DFT results

| Compound | Space group | System | Functional | ΔE_sub [eV] |
|---|---|---|---|---|
| Pt4GeSi | C2/m | Zn substituting for Si, 1 in 4 | PBE | 1.21 |